[MACE-MPA-0 (machine-learned potential)] Cd2Zn3SSe4 (space group R3m): ΔEf = -0.7 eV per atom
[r2SCAN] CdInSbTe (space group R3m): ΔEf = -0.4 eV per atom
[PBEsol+D3(BJ)] Ag3NbSe2Te2 (space group Fmm2) (remark: doubtful: it relaxed to a cell whose proportions differ from the given one's by over 8%): ΔEf = 0.0 eV per atom
[PBEsol] CsIF6 (space group R-3): ΔEf = -2.1 eV per atom
[r2SCAN+D3(BJ)] TiVHf2S8 (space group P-3m1): ΔEf = -1.6 eV per atom
[PET-OMat-S (machine-learned potential)] ScTiRu (space group P-62m): ΔEf = -0.4 eV per atom
[PBEsol] Ni2Zn (space group Immm): ΔEf = -0.1 eV per atom
[rVV10] CsRbMgH4 (space group Cmcm) (remark: doubtful: it includes the strain energy of another functional's geometry): ΔEf = -0.3 eV per atom
[r2SCAN+rVV10] GeBiS (space group C2/m): ΔEf = -0.2 eV per atom
[BEEF-vdW] InBi3STe5 (space group Cm): ΔEf = -0.3 eV per atom
[WC] Al3SbAs2 (space group P-3m1), P3m1 order with 17% unlike pairs (remark: doubtful: it includes the strain energy of another functional's geometry): ΔEf = -0.2 eV per atom
[r2SCAN] Rh2NiAl4 (space group R-3m): ΔEf = -0.9 eV per atom